one H2 molecule on free-standing monolayer 1H-WS2 with a vacancy of one W and three of its S neighbours (cut from the upper face), dissociated and chemisorbed; HSE06-D3(BJ) on r2SCAN+rVV10 geometries (remark: the defect has reconstructed, with an atom moved to another site; one such state, which may not be the lowest); calculated HOMO–LUMO gap at the Γ point in a periodic sheet of 77 atoms: 0.89 eV
bare GaN(10-10) surface, band of the antisymmetric Ga-N stretch of N bonded to three Ga and Hf (mixed with the skeletal bend at Ga bonded to four N; the 3rd highest in wavenumber of 3 such; 3 modes per cell) at the reacting site after the step Hf(NMe2)4 → Hf(NMe2)3* + NMe2*, 1.0 nm² cell; PBEsol (remark: the product may have lower forms); average length of the stretching bonds: 2.034 angstrom
reaction Ti(CH3CH(CH3)O)2N* → Ti(CH3CH(CH3)O)N* + CH3CH(CH3)O* on N/Ti-terminated TiN(100); harmonic transition-state theory on RPBE//rev-vdW-DF2; log10(k<sub>1</sub>/s⁻¹), forward step, T = 200 °C: -7.2; log10(k<sub>1</sub>/s⁻¹), forward step, T = 300 °C: -3.8; log10(k<sub>1</sub>/s⁻¹), forward step, T = 400 °C: -1.5; log10 of the reverse rate constant in s⁻¹ at 300 °C, per site at unit coverages: 6.0
Ta substituting for Al at the Σ5 (310)[001] symmetric tilt grain boundary in L12 Al3Sc, one solute atom per 1.06 nm²; RPBE (remark: not checked against measurements); impurity segregation energy at the most favourable site with respect to a substitutional lattice site in bulk Al<sub>3</sub>Sc (negative = exothermic): -1.33 eV
β-Si3N4(0001) with 6.0 NH2 and 6.0 NH per nm², band of the torsion of NH2 bonded to Hf (mixed with the wag of NH2 bonded to Hf; one mode per cell) at the reacting site before the step N-HfCl(NH2)2* + NH3 → N-Hf(NH2)3* + HCl (earlier: HfCl4 binds at N-H and loses Cl as HCl, then NH3 replaces the grafted group's Cl with NH2, releasing HCl (twice)), 1.5 nm² cell; PBEsol (remark: not checked against measurements; less sure, as it couples to atoms that were held); integrated IR absorption intensity per cell, polarised along the surface normal: 25 km/mol
bare AlN(10-10) surface, ordered monolayer of the thiol C4H10S (R-SH → RS* + H*, R = butyl, H* on a surface anion), 3.24 molecules per nm², 1 per cell; rev-vdW-DF2 (remark: this kind of calculation missed its lab check; such tilts were far too large); tail tilt angle θ from the surface normal: 53 deg
2×1-reconstructed Si(001), otherwise H-terminated, reaction Sb(CH3)3(g) → Sb(CH3)2* + CH3* (dissociative adsorption) at neighbouring atoms of two dimers in one row (bare Si and bare Si), 2.36 nm² cell; ωB97M-V//r2SCAN+rVV10 (remark: not checked against measurements); adsorption energy prior to reaction, negative for binding: -1.76 eV; energy of reaction, from isolated reactants to product: -3.41 eV
free-standing 1T-ZrS<sub>2</sub> ML with CH in place of one S atom; dielectric-dependent range-separated hybrid r2SCAN (remark: one charge is never the lowest in HSE06 (negative U); such values missed their lab check); transition level ε(+1/0) measured from the VBM: 1.63 eV; transition level ε(+1/0) measured down from the CBM: 1.22 eV; ε(+1/0) − E<sub>vac</sub>: -5.87 eV; transition level ε(0/-1) measured from the VBM: 0.89 eV; transition level ε(0/-1) measured down from the CBM: 1.97 eV; ε(0/-1) − E<sub>vac</sub>: -6.62 eV
B2H6 adsorbed on amorphous HfO2 with 6.7 F per nm², coverage 0.84 per nm², intact; rev-vdW-DF2//r2SCAN+rVV10 (remark: not checked against measurements; one small patch, and a learned potential made the glass; the surface is metastable, as it has a lower form); adsorption energy (negative if bound): -0.45 eV
fluorinated α-Al2O3(0001), with 15.3 F per nm², ligand transfer F* + SiBr4 → Br* + SiFBr3, which hands Br to a top Al atom (originally bonded to 3 O and 3 F), 1.37 nm² cell; transition-state theory on r2SCAN+rVV10 (remark: this method missed its lab check on barriers; a higher saddle may lie on the way; a surface atom is also pulled from its site); log10 r (r in s⁻¹ per free site) from the gas phase at 1 Torr, 150 °C: -33.5; log10 r (r in s⁻¹ per free site) from the gas phase at 1 Torr, 250 °C: -26.8; log10 r (r in s⁻¹ per free site) from the gas phase at 1 Torr, 350 °C: -22.3; log10 of the kinetic constant in s⁻¹ for the adsorbed molecule passing over the barrier at 150 °C: -25.1; log10 of the kinetic constant in s⁻¹ for the adsorbed molecule passing over the barrier at 250 °C: -17.8; log10 of the kinetic constant in s⁻¹ for the adsorbed molecule passing over the barrier at 350 °C: -12.9
amorphous InZnO_x (In/Zn = 1/2), O atom (bonded to 5 Zn; 2.76 Å from the defect) at an O vacancy (charge +2; the missing O was bonded to 1 In and 3 Zn; nearest metals Zn at 1.9 Å, Zn at 2.3 Å, In at 2.3 Å, Zn at 2.6 Å and Zn at 2.9 Å); r²SCAN (remark: such values missed their lab check; a learned potential made the glass); ¹⁷O NMR quadrupolar coupling parameter C_Q: 2.08 MHz; asymmetry η<sub>Q</sub> of the quadrupole coupling tensor: 0.37
amorphous GaZnO_x (Ga/Zn = 5/1), O atom (bonded to 4 Ga at 1.83 to 2.34 Å), defect-free, quenched sample 8; r²SCAN (remark: such values missed their lab check; a learned potential made the glass); ¹⁷O NMR quadrupolar coupling parameter C_Q: -3.70 MHz; asymmetry η<sub>Q</sub> of the quadrupole coupling tensor: 0.58
aqueous-phase ligand exchange [Cu(C<sub>2</sub>H<sub>3</sub>O<sub>2</sub>)<sub>2</sub>(H<sub>2</sub>O)<sub>3</sub>] + C<sub>2</sub>H<sub>3</sub>O<sub>2</sub>⁻ ⇌ [Cu(C<sub>2</sub>H<sub>3</sub>O<sub>2</sub>)<sub>3</sub>(H<sub>2</sub>O)<sub>2</sub>]⁻ + H<sub>2</sub>O, ligand, in any protonation state: acetate; LC-ωPBE-D3(BJ)/SMD//B3LYP-D4 with no outer waters (remark: the same calculation in ωB97M-V/SMD missed its lab check; the method's mean absolute error on like measurements is 10.4 log units); log K for binding at 25 °C: 3.8
amorphous GaZnO_x (Ga/Zn = 1/2), O atom (bonded to 2 Ga and 1 Zn; 2.99 Å from the defect) at interstitial H (charge -1; as H on metal; nearest metals Zn at 1.6 Å, Zn at 1.7 Å, Ga at 2.7 Å, Zn at 3.0 Å and Ga at 3.5 Å); HSE06 on r2SCAN geometries (remark: such values missed their lab check; a learned potential made the glass; usually not the lowest form at this charge; includes a lasting rearrangement of the glass); ¹⁷O NMR quadrupolar coupling parameter C_Q: 5.31 MHz
NbAs in I41md, free-standing 0.69 nm thick (100) film, 4 atomic layers, with 2.4 Cl atoms/nm² adsorbed in an ordered layer on the top face, 300 K, current along [001]; PBEsol on rescaled r2SCAN geometries (remark: not checked against measurements; a slightly lower magnetic state may exist; for the clean film: a slightly lower magnetic state may exist); ballistic conductance ratio G/G<sub>clean</sub> (same crystallographic direction): 0.684
regular Si-Si bond near the SiO<sub>2</sub>/Si<sub>0.75</sub>Ge<sub>0.25</sub>(001) interface with Si<sub>0.75</sub>Ge<sub>0.25</sub> strained to Si, 1.5 Å into the Si0.75Ge0.25 from interface 1; TASK (remark: one site in one model; shallow levels aren't counted); equilibrium defect charge state across the full band gap of Si<sub>0.75</sub>Ge<sub>0.25</sub>: 0.00 e
the gas-phase protolysis Ta(NH2)F4 + NH3 → Ta(NH2)2F3 + HF; collision-limit rate theory on CCSD(T)//ωB97X-D3(BJ) (remark: the same calculation in ωB97M-V missed its lab check on rates; no saddle was found, and the real rate may be far lower); log10 of an upper limit on the rate constant (cm³ molecule⁻¹ s⁻¹) at 100 °C in the high-pressure limit: -19.2; log10 of an upper limit on the rate constant (cm³ molecule⁻¹ s⁻¹) at 200 °C in the high-pressure limit: -17.1; log10 of an upper limit on the rate constant (cm³ molecule⁻¹ s⁻¹) at 300 °C in the high-pressure limit: -15.7; log10 of an upper limit on the rate constant (cm³ molecule⁻¹ s⁻¹) at 400 °C in the high-pressure limit: -14.6
Si substituting for Ga near the pseudomorphic Al<sub>0.25</sub>Ga<sub>0.75</sub>N/GaN(0001) interface, 3.6 Å into the GaN from interface 1, the Ga face, (0001), of GaN against Al0.25Ga0.75N; HSE06 (remark: one site in one model; shallow levels aren't counted); equilibrium defect charge state across the full band gap of GaN: 1 e
hexagonal ruthenium in P6<sub>3</sub>/mmc, randomly distributed Ni_Ru substitutional defects, 3.1 per 100 lattice sites; LDA on PBEsol geometries; g(E<sub>F</sub>), electronic density of states per atom at the Fermi level: 0.88 states/(eV atom)
bixbyite-type Y<sub>2</sub>O<sub>3</sub>(111) prehydroxylated with 3.1 OH/nm² in bridge sites, after uptake of 1.0 HF/nm², removal of one surface atom as H2O(g), 1.94 nm² cell; RPBE//r2SCAN+rVV10 (remark: not checked against measurements; a rebuilt layer, which a real surface needn't reach; an upper bound); E<sub>removal</sub> (easiest site found, any ligands from the surface): 1.43 eV
reaction ScCp2Cl(g) + 5/14 Si3H8(g) → ScSi(s) + 2 CpH(g) + 1/14 SiCl2(g) + 6/7 HCl(g); CCSD(T) with measured sublimation enthalpies and rev-vdW-DF2's formation energy of the solid; ΔH<sub>rxn</sub>(298 K): 2.55 eV
conversion of surface-bound Ir(N,N′-dimethylacetamidinato)(CO)<sub>2</sub> into Ir(CH<sub>3</sub>NC(CH<sub>3</sub>)NCH<sub>2</sub>)(CO)<sub>2</sub>* and an adsorbed H atom on a (111) iridium surface with 7.4 coadsorbed Si atoms per nm², 1.61 nm² cell, Me-amd: N,N'-dimethylacetamidinate; r2SCAN+rVV10//rev-vdW-DF2 (remark: the same calculation in rev-vdW-DF2 missed its lab check on clean surfaces' barriers; the surface itself rearranges); E<sub>TS</sub> − E<sub>IS</sub>, with the adsorbed reactant as initial state: 1.16 eV; energy of the activated complex relative to the reactant in the gas phase: -2.51 eV
gaseous W(PF3)4, name: tetrakis(trifluorophosphine)tungsten; ωB97X-D3(BJ); E<sub>ZPE</sub>: 1.190 eV
bulk MgCl<sub>2</sub> crystal in R-3m, etch reaction MgCl2(s) + dmpe(g) → MgCl2(dmpe)(g) (dmpe = 1,2-bis(dimethylphosphino)ethane); HSE06-D3(BJ)//r2SCAN+rVV10 (remark: only r2SCAN+rVV10 has a lab check's verdict); energy of the overall reaction per atom removed: 0.83 eV